Simulation summary

Compound  Symmetry  System  Method  Remark  Result  experimental value
AgBiO2  R-3m  +1% biaxial strain in the (0001) plane  DFT (PBE)  -  cell length a 3.735 Å; c lattice constant 19.05 Å; mass density 7.551 g/cm3; mean nearest-neighbour distance 2.159 Å; minimum first-shell distance around Bi 2.423 Å; first-shell Bi bond distance (max.) 2.423 Å  -
AgCdVO₄  Pnma  -2.4% [001] uniaxial strain  DFT (PBE)  -  directional harmonic mean hole mass ⟨1/mh*⟩⁻¹ 1.968 m₀; strain energy per atom 2.063 meV/atom; stress along the uniaxial loading direction (positive for tension) -1.855 GPa  -
Ba2PbSnO6  P4/mmm  +1.5% biaxial strain in the (001) plane  DFT (PBE)  -  out-of-plane strain normal to (001) -0.740 %  -
body-centered cubic Sr  -  -  AM05  -  mean density of states in a window of roughly ±0.2 eV centred on EF 1.376 states/eV per atom; average band velocity magnitude at EF 2.668 10⁵ m/s  -
HgZnS₂  Cm  -1.5% [010] uniaxial strain  DFT-LDA  -  directional harmonic mean hole mass ⟨1/mh*⟩⁻¹ 0.230 m₀; strain energy per atom 0.980 meV/atom; stress along the uniaxial loading direction (positive for tension) -0.938 GPa  -
W₄S₃Se₅  P3m1  ε_biax = +1.5% in the (0001) plane  PBE+D3(BJ)  -  strain energy per atom 6.344 meV/atom; mean in-plane normal stress in the tension-positive convention 3.679 GPa  -
Mo₄SSe₅Te₂  Pm  -2.25% strain along the [010] axis, no transverse cell relaxation  DFT-LDA  -  me* 0.52 m₀  -
In₂GaAlAs₄  Pm  (001) in-plane biaxial strain of +2%, no out-of-plane cell relaxation  DFT (PBE)  -  strain energy per atom 8.009 meV/atom; mean in-plane normal stress in the tension-positive convention 2.463 GPa  -
WHfS₄  P-3m1  -  DFT (r2SCAN)  -  mean density of states in a window of roughly ±0.4 eV centred on EF 0.102 states/eV per atom  -
Pb₂ZrRuO₆  Pmm2  -  DFT (r2SCAN)  -  magnetic moment per atom 0.20 μ_B/atom  -
Y2Ge2Te5  P3m1  P3m1 order with 36% unlike pairs  rVV10  -  ΔHf -0.76 eV per atom  -
LaYAl₂O₆  P-3m1  -  MACE-MPA-0+D3(BJ) (machine-learned potential)  -  elastic stiffness c44 117.4 GPa; Poisson's ratio (Voigt–Reuss–Hill average) 0.352; polycrystalline longitudinal sound velocity 6.673 km s⁻¹; transverse sound velocity vt of the polycrystalline aggregate 3.193 km s⁻¹; θD from the mean sound velocity 459.2 K  -
ZnSnO₃  R32  -  DFT (r2SCAN)  -  min. optical phonon freq. at Γ (imag. as negative) 96.11 cm-1  -
InScAl₂N₄  Pm  keeping the InGaAl₂N₄ lattice  mBJ  doubtful  directional harmonic mean hole mass ⟨1/mh*⟩⁻¹ 1.905 m₀  -
CuAl2O4  Fd-3m  -  r²SCAN+D3(BJ)  -  ΔHf -2.58 eV per atom  formation enthalpy -1823 kJ/mol (298 K)
NbWCN  P3m1  -  DFT (PBE)  -  ΔHf -0.40 eV per atom  -